Calculated properties

[r2SCAN+D3(BJ)] NbWSe3Te (P3m1), +2% uniaxial strain along [1-100]: unit cell dimension a = 3.486 Å, c-axis length = 13.09 Å, theoretical density = 7.827 g cm⁻³, average distance from each atom to its closest neighbor = 2.598 Å, min. W–1NN distance = 2.545 Å, maximum distance from W to its first-shell neighbors = 2.732 Å